| Crystal | Symmetry | Case | Theory | Remark | Volume per atom [Å³ per atom] |
|---|---|---|---|---|---|
| Bi2FeAlO6 | P4/mmm | - | r²SCAN | doubtful | 11.2 |
| scandium tantalate | Cmmm | - | WC | - | 11.8 |
| Ta2W3 | Fmmm | - | SevenNet-0 (machine-learned potential) | - | 16.9 |
| Pd2Ag7Cu3Sn4 | Pm | uniaxially strained by -2.4% along [001] | GGA-PBEsol | - | 16.6 |
| Ge13Si3 | Cm | uniaxially strained by -0.5% along [010] | Tersoff (force field) | - | 22.0 |
| silver arsenide | P6_3/mmc | - | GGA-PBE | - | 19.7 |
| In2Ga2AlP5 | R3m | - | PET-OMat-S (machine-learned potential) | - | 23.0 |
| sodium trisulfide | Cmc2_1 | - | PBE+D3 | - | 20.9 |
| RuBiO3 | Pm-3m | - | GGA-PBEsol | - | 12.1 |
| Hg3Se2Te | P-3m1 | - | GGA-PBE | - | 25.9 |
| Sn2Si3 | Imm2 | - | MACE-MPA-0 (machine-learned potential) | - | 25.8 |
| CsSnI2Br | P4/mmm | Pmmm order | MACE-MPA-0 (machine-learned potential) | - | 46.7 |